Calculated properties

PBEsol ΔSCF on HSE06 geometries run on SiO2/4H-SiC(11-20) stack, C atom (bonded to 3 Si at 1.77 to 1.78 Å; 2.1 Å from the defect's centre; 5.5 Å into the 4H-SiC from the interface) at a Si vacancy (charge -3; spin moment 1 μB; 3.8 Å into the 4H-SiC from the interface) in a stack (remark: atoms' shifts narrowly missed their lab check; one small model of the interface) finished: C 1s binding energy shift due to initial-state effects, relative to the line averaged over the 4H-SiC interior before the defect is introduced = -2.52 eV, final-state contribution to the C 1s core-level shift relative to the mean line inside defect-free 4H-SiC = -0.35 eV
r2SCAN ΔSCF on r2SCAN+rVV10 geometries run on α-cristobalite SiO2(101) with 4.9 Q³ silanols/nm², C atom (in a molecule with no bond to the surface; bonded to 2 H, O and C; one of 3 alike) of intact adsorbed Sb(OEt)3, 0.61 nm⁻² coverage (remark: not checked against measurements) finished: initial-state part of the C 1s shift (relative to C bonded to 2 H, O and C in gaseous Sb(OEt)3) = 0.60 eV
r2SCAN ΔSCF on r2SCAN+rVV10 geometries run on hydroxyl-covered hexagonal La2O3(0001) bearing 10.0 OH groups per square nanometer, C atom (in C3H7AlO; bonded to H, O and 2 C) of the adsorbed product of the step O-H* + O-AlMe(OiPr)* → (O)2Al(OiPr)* + CH4 (earlier: AlMe2(OiPr) monomer binds at O-H and loses Me as CH4), 0.83 nm⁻² coverage (remark: not checked against measurements; one of several forms of this termination; the surface is metastable, as it has a lower form; the product may have lower forms) finished: initial-state part of the C 1s shift (relative to C bonded to H, O and 2 C in gaseous AlMe2(OiPr)) = -0.45 eV
r2SCAN ΔSCF on r2SCAN+rVV10 geometries run on pristine TiN (100) facet, C atom (in CH3Cl2Si; bonded to 3 H and Si) of reacted SiMeCl3 (split into CH3Cl2Si (on Ti) and Cl (on Ti)), 0.86 nm⁻² coverage (remark: not checked against measurements; other products may be lower) finished: initial-state part of the C 1s shift (relative to C bonded to 3 H and Si in gaseous SiMeCl3, after adding the adsorbate-free surface's work function) = -1.81 eV
r2SCAN ΔSCF on r2SCAN+rVV10 geometries run on hydroxylated β-Ga2O3(010), with 5.8 terminal OH and 5.8 bridging OH per nm², C atom (in C3H9Si; bonded to 3 H and Si; one of 3 alike) of the adsorbed product of the step O-H* + SiMe3(NMe2) → O-SiMe3* + HNMe2, coverage 0.73 per nm² (remark: not checked against measurements; the product may have lower forms) finished: C 1s core-level shift in the initial-state approximation, referenced to C bonded to 3 H and Si in gaseous Me3SiNMe2 = 0.05 eV